Simulation summary

r2SCAN meta-GGA predicts that C substituting for Si at the coincidence interface of Si-terminated CoSi2(111) with bcc Ta(110) (most stable site, one solute atom per 1.22 nm², matched at 5:8 surface cells, rotated by 24.7°, Ta strained by 0.5% and -1.5%) (remark: an idealized interface, with no sites tried inside the Ta) has a shortest C-Co distance from the solute of 1.85 Å, a shortest C-Si distance from the solute of 2.11 Å, a shortest C-Ta distance from the solute of 2.16 Å, a Bader charge on the C solute atom of -1.28 e and a Voronoi volume of the C solute of 9.8 Å^3.